Computed values

r²SCAN run on LaPd5 (Cmmm) finished: mean interband ε2 from 800 to 2500 nm = 25
r²SCAN run on PdAu8Zn2 (C2/m) finished: mean interband ε2 from 800 to 2500 nm = 25